Within SevenNet-0 (machine-learned potential), Ir5Ru7 in P3m1 is found to have a bulk modulus K of 307 GPa.

AgFe2SbTe4 in Aem2 (+2.4% biaxial strain in the (001) plane) was studied in LDA, where its D(E) averaged from about 0.4 eV below to about 0.4 eV above EF equals 0.870 states/eV per atom, its spin polarization near the Fermi level equals 6.84 % and its largest local magnetic moment (spin contribution) equals 2.476 μ_B.

TiCo in Pm-3m was studied in rev-vdW-DF2, where its D(E) averaged from about 0.2 eV below to about 0.2 eV above EF equals 1.226 states/eV per atom, its Fermi velocity averaged over the Fermi surface equals 3.171 10⁵ m/s, its spin polarization near the Fermi level equals 5.47 % and its largest local magnetic moment (spin contribution) equals 0.660 μ_B.

Within PET-OMat-S (machine-learned potential), tetragonal TaCdCu in P4/nmm, #129 is found to have a formation enthalpy of 0.07 eV/atom.